Simulation summary

compound; case; theory; remark; result
H-terminated Si(111) (initially one H per surface Si) with 5.2 H atoms per nm² replaced by Br; recoil ejection of Br from the surface, Br recoil perpendicular to and away from the surface, outermost site, 1 Br–Si surface bond, cell area 1.15 nm², 0 K; HSE06 on r²SCAN geometries; the same calculation in r2SCAN missed its lab check on differences between elements' cohesive energies; E_removal (neutral Br to infinite separation, unrelaxed) 3.46 eV
amorphous HfO2 with 6.7 OH per nm², then modified (OH replaced by F: 0.8 per nm²); recoil ejection of HfF from the surface, surface-normal impulse toward the vacuum on all of HfF, linked to the slab by 6 Hf–O bonds, its Hf located 1.67 Å below the uppermost atom, 1.19 nm² cell at 0 K; PBEsol on r²SCAN geometries; "not checked against measurements; a learned potential made the glass"; unrelaxed removal energy of neutral HfF (all atoms fixed) 20.05 eV
rearranged form of amorphous Si3N4 with NH2 and NH, then modified (added HCl: 5.2 per nm²); recoil ejection of NH4 from the surface, kick along the outward normal to the group NH4 as a whole, which has no covalent bonds to the surface and whose N lies 1.01 Å below the highest atom, 1.16 nm² cell at 0 K; PBEsol on r²SCAN geometries; "not checked against measurements; it's an ion on the surface but leaves neutral, so this includes moving an electron; a learned potential made the glass"; unrelaxed removal energy of neutral NH4 (all atoms fixed) 5.25 eV
α-cristobalite SiO2(101) with 4.9 Si-H per nm²; recoil ejection of SiH from the surface, surface-normal impulse toward the vacuum on all of SiH, linked to the slab by 3 Si–O bonds, its Si located 1.35 Å below the uppermost atom, 1.63 nm² cell at 0 K; RPBE on r²SCAN geometries; not checked against measurements; unrelaxed removal energy of neutral SiH (all atoms fixed) 15.01 eV
Si0.5Ge0.5(100)-(2×1), with one H on each dimer atom, then modified (added HF: 2.4 per nm²); recoil ejection of SiF3 from the surface, kick along the outward normal to the group SiF3 as a whole, which has 1 Si-Ge bond to the surface and whose Si lies 1.01 Å below the highest atom, 1.22 nm² cell at 0 K; r²SCAN+rVV10 on r²SCAN geometries; not checked against measurements; unrelaxed removal energy of neutral SiF3 (all atoms fixed) 3.12 eV